Simulation summary

With r2SCAN+rVV10, we obtain for Ge$_{3}$Te$_{4}$ [C2/m] an incompressibility of 44 GPa.
Calculations on Ge$_{3}$NdV [P6$_{3}$/mmc] with DFT-r2SCAN yield an incompressibility of 94 GPa.
Calculations on CCa$_{2}$Co$_{2}$Ga [Immm] with DFT-r2SCAN yield an incompressibility of 78 GPa.
With DFT-r2SCAN, we obtain for Mg10Si3O14F4 [Pnnm] an incompressibility of 153 GPa.
Calculations on OSbSe [C2] with r2SCAN+rVV10 yield an incompressibility of 22 GPa.
With r2SCAN+rVV10, we obtain for Ba$_{6}$S$_{5}$Te [C2/m] an incompressibility of 43 GPa.
Calculations on ErNiGe [Pnma] with DFT-r2SCAN yield an incompressibility of 120 GPa.
With DFT-r2SCAN, we obtain for Ti3VAl2 [P-3m1] an incompressibility of 115 GPa.
Calculations on LaP$_{2}$Zn$_{2}$ [P$\bar{3}$m1] with DFT-r2SCAN yield an incompressibility of 83 GPa.
With DFT-r2SCAN, we obtain for Ge$_{3}$NiP$_{4}$ [I$\bar{4}$2m] an incompressibility of 92 GPa.
With DFT-r2SCAN, we obtain for GaN$_{2}$PV$_{4}$ [P$\bar{6}$m2] an incompressibility of 187 GPa.
Calculations on Ca$_{2}$MgZn$_{7}$ [P$\bar{4}$m2] with DFT-r2SCAN yield an incompressibility of 56 GPa.
With DFT-r2SCAN, we obtain for Al$_{4}$As$_{4}$CdSe [R3m] an incompressibility of 70 GPa.
Calculations on CsH$_{6}$KO$_{10}$STe [P2$_{1}$/c] with DFT-r2SCAN yield an incompressibility of 29 GPa.
With DFT-r2SCAN, we obtain for YCoIn [C2/m] an incompressibility of 78 GPa.
With DFT-r2SCAN, we obtain for Hf$_{4}$N$_{4}$Nb [I4/m] an incompressibility of 254 GPa.
With DFT-r2SCAN, we obtain for SrAu4Sb [F-43m] an incompressibility of 95 GPa.
With DFT-r2SCAN, we obtain for C$_{2}$Ti$_{3}$ [C2/m] an incompressibility of 183 GPa.
Calculations on STa$_{6}$ [P$\bar{1}$] with DFT-r2SCAN yield an incompressibility of 206 GPa.
With DFT-r2SCAN, we obtain for Mn$_{11}$TiZr [Cm] an incompressibility of 73 GPa.
With DFT-r2SCAN, we obtain for Ag$_{2}$La$_{2}$O$_{2}$SSe [P4mm] an incompressibility of 77 GPa.
Calculations on C$_{20}$H$_{12}$Cd$_{3}$N$_{2}$O$_{12}$ [P$\bar{1}$] with r2SCAN+rVV10 yield an incompressibility of 38 GPa.
With DFT-r2SCAN, we obtain for AlS$_{6}$Ta$_{3}$ [P6$_{3}$/mcm] an incompressibility of 108 GPa.
With r2SCAN+U, we obtain for B$_{2}$NiO$_{4}$ [C2/c] an incompressibility of 211 GPa.